Calculated properties

1. intermetallic Mg₂Zn₃Ga₄ [Fmmm, no. 69], (110)-oriented surface, t_film = 4.4 Å: HSE06 (remark: doubtful: it includes the strain energy of another functional's geometry) surface energy 0.66 J m⁻²